{"formula": "rubidium barium antimonide RbBaSb", "sg": "P63/mmc", "xc": "GAM", "elastic stiffness constant C44 [GPa]": 13.96, "Poisson's ratio νH in the Hill approximation": 0.256, "polycrystalline longitudinal elastic wave velocity vl [km s⁻¹]": 2.676, "transverse sound velocity vt of the polycrystalline aggregate [km s⁻¹]": 1.533, "Debye temperature from elastic constants [K]": 143.8}
{"formula": "O2 Rb1 Sb1", "sg": "C2/c", "xc": "AM05", "average volume per atom [Å³ per atom]": 21}
{"formula": "As1 La4 P1 Sb2", "sg": "P2/m", "xc": "PBEsol", "B0 [GPa]": 65}
{"formula": "K3SH", "sg": "Pm-3m", "xc": "WC", "calculated band gap Eg [eV]": 3.1}
{"formula": "Ta-Ni-Co compound Ta4NiCo", "sg": "I422", "xc": "PBEsol+DMFT", "largest screened d-shell local moment in the paramagnetic phase [Bohr magnetons]": 0.080, "largest instantaneous d-electron local moment [Bohr magnetons]": 1.443, "QP mass enhancement": 1.057}
{"formula": "Na6S2Se", "sg": "I4/mmm", "xc": "PBEsol", "mass per unit volume [g/cc]": 2.166, "⟨dNN⟩ [Å]": 2.844, "cell parameter a [Å]": 4.663, "c-axis length [Å]": 19.82, "average Na-site bond length (first coordination sphere) [Å]": 3.084}
{"formula": "potassium rubidium fluoride K3RbF4", "sg": "Cmmm", "xc": "PBEsol", "calculated minimum direct band gap [eV]": 5.962}
{"formula": "W2RhAg", "sg": "I4/mmm", "xc": "PBEsol", "bulk resistivity × MFP, directional mean [10⁻¹⁶ Ω m²]": 8.742, "resistivity–mean free path product in the basal plane [10⁻¹⁶ Ω m²]": 7.827, "ρλ figure of merit for c-axis transport [10⁻¹⁶ Ω m²]": 11.41, "Poisson's ratio νH in the Hill approximation": 0.348}
{"formula": "YCdInO4", "sg": "R3m", "xc": "rev-vdW-DF2", "average volume per atom [Å³ per atom]": 15}
{"formula": "AlGa4As5", "sg": "R3m", "xc": "AK13", "reciprocal of the direction-averaged inverse hole effective mass [m₀]": 0.199}
{"formula": "Mo1 O4 S4 W3", "sg": "Pm", "xc": "HSE06+D3(BJ)", "calculated band gap Eg [eV]": 1.2}
{"formula": "lanthanum silver antimonide LaAgSb", "sg": "P63/mmc", "xc": "WC", "density of electronic states g(E) within roughly 0.2 eV on either side of the Fermi level [states/eV per atom]": 0.861}
{"formula": "Ca2 Ga1 I1 O6", "sg": "R3", "xc": "PBEsol", "electron effective mass m* [m₀]": 0.85}
{"formula": "As2 Mg1 O4", "sg": "C2/m", "xc": "r2SCAN", "total (electronic + ionic) dielectric constant": 9}
{"formula": "zinc tin selenide Zn2SnSe4", "sg": "I-4", "xc": "HSE06", "E_form [eV/atom]": -0.7}
{"formula": "BaAlAgGe2", "sg": "I-4m2", "xc": "PBEsol", "density of electronic states g(E) within roughly 0.2 eV on either side of the Fermi level [states/eV per atom]": 0.372, "polarization-averaged intraband plasma energy [eV]": 2.959, "ωp (basal plane) [eV]": 2.989, "unscreened plasma frequency along c [eV]": 2.898, "bulk resistivity × MFP, directional mean [10⁻¹⁶ Ω m²]": 30.61, "resistivity–mean free path product in the basal plane [10⁻¹⁶ Ω m²]": 29.72}